Simulation summary

amorphous ternary oxide containing indium and gallium in a mole ratio of 3 to 1, In atom (bonded to 7 O; to 6 O without the defect; 2.42 Å from the defect) at interstitial H (charge -1; as a hydroxyl; nearest metals In at 2.4 Å, Ga at 2.6 Å, In at 2.6 Å, In at 2.7 Å and In at 2.8 Å); r²SCAN (remark: not checked against measurements; a learned potential made the glass; it may ionize in a larger cell; metals trap two of the electrons, and in HSE06 such forms are almost never as stable as charge +1; without the cell's charged background, about 0.2 eV higher per unit of positive charge; with the core hole its sign may differ); initial-state In 1s binding-energy shift (relative to its element's mean in the defect-free film): -0.33 eV; initial-state In 1s binding-energy shift (relative to the same atom without the defect): -0.07 eV
amorphous In2O3, In atom (bonded to 6 O; 3.20 Å from the defect) at interstitial H (charge +1; as a hydroxyl; nearest metals In at 2.6 Å, In at 2.6 Å, In at 2.6 Å, In at 2.7 Å and In at 2.8 Å); r²SCAN (remark: not checked against measurements; a learned potential made the glass; without the cell's charged background, about 0.2 eV higher per unit of positive charge; with the core hole its sign may differ); initial-state In 1s binding-energy shift (relative to its element's mean in the defect-free film): 0.42 eV; initial-state In 1s binding-energy shift (relative to the same atom without the defect): 0.10 eV
amorphous ternary oxide containing indium and gallium in a mole ratio of 1 to 5, In atom (bonded to 5 O; 3.21 Å from the defect) at an O vacancy with one H 2.2 Å away (charge -1; as H on metal; the missing O was bonded to 3 Ga; the metals nearest to the vacant site are Ga at 1.5 Å, Ga at 1.6 Å, Ga at 2.2 Å, In at 3.2 Å and Ga at 3.4 Å); r²SCAN (remark: not checked against measurements; a learned potential made the glass; metals trap two of the electrons, and in HSE06 such forms are almost never as stable as charge +1; without the cell's charged background, about 0.2 eV higher per unit of positive charge; with the core hole its sign may differ); initial-state In 1s binding-energy shift (relative to its element's mean in the defect-free film): 0.20 eV; initial-state In 1s binding-energy shift (relative to the same atom without the defect): -0.12 eV
amorphous In-Ga-Zn oxide (In:Ga:Zn = 10:1:1), In atom (neighbours O at 2.05, 2.06, 2.11, 2.15 and 2.30 Å; nearest metal In at 3.30 Å; 3.4 Å from the defect) at interstitial H (charge +1; as a hydroxyl; nearest metals Ga at 2.4 Å, In at 2.6 Å, In at 2.8 Å, In at 2.9 Å and Zn at 3.2 Å); r²SCAN (remark: not checked against measurements; a learned potential made the glass; includes a lasting rearrangement of the glass; without the cell's charged background, about 0.2 eV higher per unit of positive charge; with the core hole its sign may differ); initial-state In 1s binding-energy shift (relative to its element's mean in the defect-free film): -0.20 eV; initial-state In 1s binding-energy shift (relative to the same atom without the defect): -0.36 eV
amorphous ternary oxide containing indium and zinc in a mole ratio of 1 to 2, In atom (bonded to 6 O; 3.84 Å from the defect) at an O vacancy (charge 0; the missing O was bonded to 2 In and 2 Zn; nearest metals Zn at 2.1 Å, Zn at 2.2 Å, In at 2.3 Å, In at 2.6 Å and Zn at 3.3 Å); r²SCAN (remark: not checked against measurements; a learned potential made the glass; with the core hole its sign may differ); initial-state In 1s binding-energy shift (relative to its element's mean in the defect-free film): -0.10 eV; initial-state In 1s binding-energy shift (relative to the same atom without the defect): -0.06 eV
amorphous ternary oxide containing indium and zinc in a mole ratio of 5 to 1, In atom (bonded to 6 O; 3.82 Å from the defect) at interstitial H (charge -1; as H on metal; nearest metals In at 1.8 Å, Zn at 1.9 Å, In at 2.8 Å, Zn at 2.9 Å and In at 2.9 Å); r²SCAN (remark: not checked against measurements; a learned potential made the glass; usually not the lowest form at this charge; without the cell's charged background, about 0.2 eV higher per unit of positive charge; with the core hole its sign may differ); initial-state In 1s binding-energy shift (relative to its element's mean in the defect-free film): -0.32 eV; initial-state In 1s binding-energy shift (relative to the same atom without the defect): -0.27 eV
amorphous ternary oxide containing indium and gallium in a mole ratio of 2 to 1, In atom (bonded to 6 O; 3.96 Å from the defect) at an O vacancy holding one H (charge -1; as H on metal; the missing O was bonded to 2 In and 1 Ga; nearest metals In at 1.6 Å, Ga at 1.8 Å, In at 2.2 Å, In at 3.5 Å and In at 3.5 Å); r²SCAN (remark: not checked against measurements; a learned potential made the glass; it may ionize in a larger cell; metals trap two of the electrons, and in HSE06 such forms are almost never as stable as charge +1; without the cell's charged background, about 0.2 eV higher per unit of positive charge; with the core hole its sign may differ); initial-state In 1s binding-energy shift (relative to its element's mean in the defect-free film): -0.13 eV; initial-state In 1s binding-energy shift (relative to the same atom without the defect): 0.11 eV
amorphous ternary oxide containing indium and gallium in a mole ratio of 1 to 2, In atom (bonded to 5 O; to 6 O without the defect; 3.51 Å from the defect) at an O vacancy (charge +2; the missing O was bonded to 2 Ga; nearest metals Ga at 2.2 Å, Ga at 2.7 Å, Ga at 2.9 Å, In at 3.4 Å and In at 3.5 Å); r²SCAN (remark: not checked against measurements; a learned potential made the glass; without the cell's charged background, about 0.2 eV higher per unit of positive charge; with the core hole its sign may differ); initial-state In 1s binding-energy shift (relative to its element's mean in the defect-free film): -0.11 eV; initial-state In 1s binding-energy shift (relative to the same atom without the defect): 0.11 eV
amorphous ternary oxide containing indium and zinc in a mole ratio of 1 to 1, In atom (bonded to 6 O; 3.64 Å from the defect) at an O vacancy holding one H (charge +1; as H on metal; the missing O was bonded to 2 In and 2 Zn; nearest metals Zn at 1.9 Å, In at 2.1 Å, Zn at 2.6 Å, In at 3.0 Å and In at 3.6 Å); r²SCAN (remark: not checked against measurements; a learned potential made the glass; without the cell's charged background, about 0.2 eV higher per unit of positive charge; with the core hole its sign may differ); initial-state In 1s binding-energy shift (relative to its element's mean in the defect-free film): -0.06 eV; initial-state In 1s binding-energy shift (relative to the same atom without the defect): -0.03 eV
amorphous In-Ga-Zn oxide (In:Ga:Zn = 5:1:6), In atom (bonded to 6 O; 3.03 Å from the defect) at an O vacancy with one H 3.7 Å away (charge -1; as H on metal; the missing O was bonded to 2 In and 2 Zn; the metals nearest to the vacant site are Zn at 1.8 Å, In at 2.0 Å, Zn at 2.3 Å, In at 2.7 Å and In at 3.4 Å); r²SCAN (remark: not checked against measurements; a learned potential made the glass; it may ionize in a larger cell; metals trap two of the electrons, and in HSE06 such forms are almost never as stable as charge +1; without the cell's charged background, about 0.2 eV higher per unit of positive charge; with the core hole its sign may differ); initial-state In 1s binding-energy shift (relative to its element's mean in the defect-free film): 0.18 eV; initial-state In 1s binding-energy shift (relative to the same atom without the defect): 0.01 eV
amorphous ternary oxide containing indium and zinc in a mole ratio of 2 to 1, In atom (bonded to 5 O; 3.72 Å from the defect) at an O vacancy holding two H (charge +2; as one H on metal and a hydroxyl; the missing O was bonded to 4 In; nearest metals In at 1.9 Å, In at 2.0 Å, In at 2.4 Å, In at 2.6 Å and In at 3.3 Å); r²SCAN (remark: not checked against measurements; a learned potential made the glass; includes a lasting rearrangement of the glass; without the cell's charged background, about 0.2 eV higher per unit of positive charge; with the core hole its sign may differ); initial-state In 1s binding-energy shift (relative to its element's mean in the defect-free film): -0.01 eV; initial-state In 1s binding-energy shift (relative to the same atom without the defect): 0.16 eV
amorphous multicomponent oxide with In, Ga and Zn cations in a mole ratio of 2:3:1, In atom (with a share of the trapped electrons; neighbours O at 2.11, 2.14, 2.16 and 2.24 Å; nearest metal In at 2.75 Å; 4.32 Å from the defect) at interstitial H (charge -1; as a hydroxyl; nearest metals Ga at 2.5 Å, In at 2.7 Å, Ga at 2.9 Å, In at 2.9 Å and Ga at 3.1 Å); r²SCAN (remark: not checked against measurements; a learned potential made the glass; metals trap two of the electrons, and in HSE06 such forms are almost never as stable as charge +1; without the cell's charged background, about 0.2 eV higher per unit of positive charge; with the core hole its sign may differ); initial-state In 1s binding-energy shift (relative to its element's mean in the defect-free film): 0.20 eV; initial-state In 1s binding-energy shift (relative to the same atom without the defect): 0.05 eV